DFT results

Q: What does r2SCAN give for a periodically ordered alloy containing 1 S_As per 8 As lattice sites in GaAs [F-43m, No. 216] (electrically neutral F-43m cell of Ga8As7S, tensile test along [111], fully relaxed apart from the imposed strain)?
A: The shortest Ga–S bond length at peak stress among bonds present in the unstrained crystal is 2.44 Å, the d_max(Ga–S) at peak stress over pairs that are neighbors at zero strain is 3.08 Å, the shortest Ga–As bond length at peak stress among bonds present in the unstrained crystal is 2.43 Å and the d_max(Ga–As) at peak stress over pairs that are neighbors at zero strain is 2.69 Å.

Task: estimate the ωB97X-D3(BJ) result for gaseous Ga(SMe)3⁺ (doublet, cation of: tris(methanethiolato)gallium).
Answer: shortest central atom–ligand distance d(Ga–S) 2.136 Å, maximum Ga–S distance (central atom to ligand) 2.381 Å, minimum bond angle θ(S–Ga–S) 107 deg and maximum S-Ga-S angle 140 deg